NaLi2AlH6 (R3) was studied in r²SCAN, where its computed smallest direct band-gap energy Eg,dir equals 3.98 eV.